Computed values

crystal & symmetry & case & expt. & method & onset of strong absorption (10 per μm) [eV] & reflectance at 589 nm [%] & refractive index at 589 nm & extinction coefficient at 589 nm & refractive index at 193 nm & extinction coefficient at 193 nm \\
\hline
Ba$_2$SrIn$_3$Sn$_3$H$_3$ & R3 & - & - & PBEsol & 1.274 & 54.77 & 4.790 & 2.972 & 0.674 & 1.715 \\
RbAlS$_2$ & C2/c & - & - & HSE06 & 5.485 & 9.476 & 1.889 & 0.000 & 2.759 & 0.607 \\
Li$_2$CdSiS$_2$Se$_2$ & Fmm2 & - & - & BEEF-vdW & 2.978 & 20.18 & 2.631 & 0.011 & 2.381 & 1.324 \\
ilmenite-type zinc metagermanate & - & -0.75% (11$\bar{2}$0) biaxial strain & - & r2SCAN & 4.749 & 11.18 & 2.004 & 0.000 & 2.286 & 0.344 \\
tungsten thiotetrachloride & P$\bar{1}$ & - & - & r²SCAN+D3(BJ) & 2.375 & 23.92 & 2.910 & 0.103 & 1.907 & 1.014 \\
Mg$_2$Ga$_2$O$_5$ & P6$_3$/mmc & lattice parameters set to Mg$_2$In$_2$O$_5$ values & - & RS-DDH & 3.906 & 9.305 & 1.878 & 0.000 & 1.929 & 0.434 \\
Pb3ZnTe4 & P-43m & - & - & r2SCAN & 1.772 & 37.09 & 3.595 & 1.320 & 0.863 & 1.571 \\
gamma-TeO2 & P212121 & +2% uniaxial strain along [001], other dimensions held & unstrained TeO2 (paratellurite, P41212): refractive index = 2.41 (single crystal) & r2SCAN & 3.875 & 15.04 & 2.267 & 0.000 & 2.163 & 1.296 \\